| formula | case | functional | remark | dNN of Ir [Å] |
|---|---|---|---|---|
| amorphous ZnSnO₃ with one added Ir atom | charge -1, mean over cells' lowest sites | r2SCAN meta-GGA | this method missed its lab check; a learned potential made the glass; charge or spin leaves the guest in some cells | 2.03 |
| additional Ir atom in porous low-k organosilicate (SiCOH) containing two CH3 groups for every three Si | charge -1, mean over cells' lowest sites | r2SCAN meta-GGA | this method missed its lab check; the glass is a bond-switching model | 1.64 |